Calculated properties

| Formula | Space group | Functional | Computed lowest direct bandgap [eV] | Computed E$_{gap}$ with SO coupling [eV] | Mass per unit volume [g/cm3] | Energy above the convex hull of competing phases [meV atom⁻¹] |
|---|---|---|---|---|---|---|
| Y$_{2}$CS | P6$_{3}$/mmc, #194 | hybrid DFT (HSE06) | 0.98 | 0.66 | 4.82 | 26 |